Task: estimate the DFT (PBEsol) result for La2Ir2Ni (space group Immm) (remark: without LO-TO splitting).
Answer: highest phonon wavenumber at q = 0 (without LO–TO splitting) 240 cm-1

Task: estimate the r2SCAN meta-GGA result for MoNi (space group Pmma) (+4.5% shear strain between [001] and [100]).
Answer: mean NN distance 2.549 Å, shortest bond length from Ni to its first coordination sphere 2.506 Å and longest center-to-vertex distance in the Ni coordination polyhedron 2.738 Å

Task: estimate the DFT (PBEsol) result for MgGeN2 (space group R3m).
Answer: C33 299.5 GPa, C44 51.77 GPa, Poisson's ratio (Voigt–Reuss–Hill average) 0.284, aggregate compressional wave velocity VP 7.303 km s⁻¹, polycrystalline shear wave velocity 4.011 km s⁻¹ and ΘD (elastic) 581.7 K

Q: What does DFT (PBEsol) give for Al3BP3As (space group Pmm2) (+1.5% isotropic strain within the (001) plane)?
A: The elastic strain energy is 3.772 meV per atom and the avg. in-plane stress (+ = tension) is 2.140 GPa.